DFT results

| Formula | Symmetry | Method | Remark | Debye temperature from elastic constants [K] |
|---|---|---|---|---|
| Mg2PdO4 | Cmmm | WC | - | 574.3 |
| WRh2Al | P4/mmm | HSE06 | - | 497.4 |
| KCaClBr2 | Cmcm | LDA | - | 223.3 |
| ordered CuIn0.5Al0.5S2 | I-42m | HISS | - | 349.9 |
| MgCuZn2 | I-4m2 | PBEsol | - | 246.7 |
| ordered Hg0.4Zn0.6S | R3m | PBEsol | - | 244.3 |
| BaW2O6 | C2/m | HISS+SOC | - | 344.2 |
| MgZnPbSnS4 | P2/m | PBEsol | - | 284.6 |
| Na2CaHfTe4 | P2/m | PBEsol | - | 197.8 |
| CaMgLi | I4mm | HSE06 | - | 348.7 |
| Ba2Ca2O2SeTe | P3m1 | PBEsol | - | 216.4 |
| YSnN2 | R-3m | PBEsol | - | 432.4 |
| TiPtO4 | I41md | PBEsol | - | 484.3 |
| HfInSn | Cmcm | PBEsol | - | 259.2 |
| ordered In0.4Ga0.6As0.4Sb0.6 | Imm2 | PBEsol | - | 241.4 |
| Ba2SiS2Se2 | P2_1/m | PBEsol | - | 218.2 |
| Ca2CuNiIn4 | Amm2 | PBEsol | - | 281.0 |
| Rb2YScS4 | P2/m | SevenNet-0 (machine-learned potential) | - | 301.6 |
| ZrIn2Al | I-4m2 | HSE06 | - | 363.6 |
| Pb2NH | P-3m1 | vdW-DF2 | - | 126.8 |
| Ba4FeCuO6 | C2/m | PBEsol | - | 305.3 |
| LiNa2BiBr6 | R3 | PBEsol | - | 133.0 |
| GaAlAs2 | P2/m | PET-OMAD-S (machine-learned potential) | - | 303.1 |
| Cs2LiScCl6 | P-3m1 | PBEsol | - | 159.5 |
| KAuSe | Cmcm | PBEsol | - | 119.0 |
| TaPt3 | Pm-3m | PBEsol | - | 268.1 |
| Nb2MoNi | P4/mmm | PBEsol | - | 353.3 |
| YZn2Al | Amm2 | PBEsol | - | 393.5 |
| ordered Ga0.8Al0.2P0.8As0.2 | Imm2 | MACE-MPA-0 (machine-learned potential) | - | 390.8 |
| inverse Heusler Mn2FeAl | F-43m | PBEsol | doubtful | 501.8 |
| LiMgN3O6 | R3m | PBEsol | - | 361.2 |
| Sr3Ag2Cd2P4 | P-3m1 | r2SCAN | - | 309.9 |